PBE0 predicts that La2 Mg1 O4 (Cmce) has a V/N of 13.7 A^3/atom. r²SCAN+rVV10 predicts that Co1 O24 Ta9 (P1) has a V/N of 11.5 A^3/atom. r2SCAN predicts that In2 O4 W1 (P3̄m1) has a V/N of 19.3 A^3/atom. r²SCAN+rVV10 predicts that Cs2 Sn1 Te4 Zn1 (Fddd) has a V/N of 41.7 A^3/atom. r2SCAN gives B3 Cu1 S3 Se1 (C2/m) a V/N of 15.1 A^3/atom. r2SCAN predicts that La2NiOs3 (R-3m) has a V/N of 18.6 A^3/atom. r2SCAN predicts that Co1 Ga2 (P4/mmm) has a V/N of 14.6 A^3/atom. r2SCAN predicts that P2 Pd2 Rb1 (C2/c) has a V/N of 23.6 A^3/atom. r2SCAN gives shandite Co₃InSnS₂ a V/N of 15.4 A^3/atom. r2SCAN gives Cl12 Mo1 Zr6 (R3̄) a V/N of 25.9 A^3/atom. r²SCAN+U predicts that langasite Ba₃Fe₃TaSi₂O₁₄ has a V/N of 14.6 A^3/atom. r²SCAN+rVV10 gives Ni1 S2 Zr1 (P6₃mc) (ISPIN = 1) a V/N of 16.8 A^3/atom. r2SCAN predicts that Os2IrB6 (Cmcm) has a V/N of 9.2 A^3/atom. HSE06 gives CsInReO4Br3 (P1) a V/N of 33.1 A^3/atom. r2SCAN gives Be4 Li2 Pd1 Pt1 (P4/mmm) a V/N of 10.7 A^3/atom. r2SCAN predicts that Co3 Fe3 Ni2 (Pmmm) has a V/N of 11.2 A^3/atom. HSE06 predicts that Mg2 O8 V2 Zn1 (I4̄) has a V/N of 11.4 A^3/atom. rev-vdW-DF2 predicts that Po3 Te2 (R3̄m) has a V/N of 35.0 A^3/atom. vdW-DF-cx gives Ir1 Te5 (P3̄m1) a V/N of 27.6 A^3/atom. r2SCAN gives Ba1 Li2 Sc2 Te6 Y2 (R3̄m) a V/N of 28.3 A^3/atom. HSE06 predicts that Bi2 Ge2 Mg7 (P4̄m2) has a V/N of 25.8 A^3/atom. PBEsol gives Ge1 O13 Sn2 Ta4 (P1) a V/N of 14.8 A^3/atom. HSE06 predicts that Ga4 S4 Si1 (I4̄) has a V/N of 22.3 A^3/atom. HSE06 gives Mg3 Mo1 N4 (I4̄2m) a V/N of 12.8 A^3/atom. r2SCAN predicts that Au4 Ti1 Zr2 (I4/mmm) has a V/N of 18.6 A^3/atom. r2SCAN predicts that C2 Mo2 V1 (R3̄m) has a V/N of 11.0 A^3/atom. r²SCANh predicts that O8 Ti2 Tl4 Zr1 (C2/m) has a V/N of 19.2 A^3/atom. r²SCAN+U gives CrTi2V2O8 (Pc) a V/N of 10.2 A^3/atom. r²SCAN+rVV10 predicts that CrSiS3 (P-1) has a V/N of 19.1 A^3/atom. r²SCAN+U gives Cu1 O3 Y1 (Pnma) a V/N of 11.3 A^3/atom. r2SCAN gives magnesium zirconium trioxide (R3c) a V/N of 11.5 A^3/atom. HSE06+D3 predicts that thionyl difluoride (Cm) has a V/N of 18.2 A^3/atom.